First-principles data

Si3CSn2 (P3m1), at a pressure of 2 GPa by PBEsol → average volume per atom 20.3 Å³ per atom
ScPb2BiO6 (P4/mmm) by PBEsol → E_f -1.60 eV atom⁻¹
MgSnAs2 (R3m), +3% strain applied along the [0001] axis by PBE (remark: doubtful) → electronic DOS in a window of about ±0.2 eV centered on the Fermi energy 0.090 states/eV per atom
NiSc (Pm-3m), ε_biax = +3% in the (001) plane by MS2 (remark: doubtful: the k-mesh, or the interpolation on it, may be too coarse) → electronic DOS in a window of about ±0.2 eV centered on the Fermi energy 0.699 states/eV per atom
tungsten triselenide (WSe3) (P4/ncc) by rev-vdW-DF2 → average volume per atom 29.5 Å³ per atom
Ir2Al9 (P21/c) by AM05 → electronic DOS in a window of about ±0.4 eV centered on the Fermi energy 0.227 states/eV per atom
Hg2WO4, sheet by PBE → EA 3.71 eV
KBiSn2O6 (P4/mmm) by PBEsol → E_f -1.58 eV atom⁻¹
ordered Cd0.5Hg0.5Se0.5Te0.5 (P3m1), ε_biax = -3% in the (0001) plane, all other strains zero by TPSS → strain energy 17.50 meV/atom, mean in-plane normal stress in the tension-positive convention -2.975 GPa
ordered Ga0.5Al0.5As (P3m1) by PBE+D3 (remark: without LO-TO splitting) → top zone-centre optical mode 353 cm-1
YSc2In2N5 (R3m), ε_biax = +0.8% in the (0001) plane by LDA → average volume per atom 12.2 Å³ per atom
thortveitite-type magnesium diarsenate, +1.6% strain applied along the [100] axis by CHGNet 0.3.0 (machine-learned potential) → strain energy 0.495 meV/atom, tension-positive uniaxial stress 0.803 GPa